An O atom (bonded to 1 In and 2 Zn at 1.89 to 2.09 Å) in amorphous InGaZnO4 generated with a cooling rate of 3 K/ps (defect-free, quenched sample 1) was studied in HSE06 on r²SCAN geometries (remark: such values missed their lab check; a learned potential made the glass), where its C_Q(¹⁷O) equals 3.71 MHz.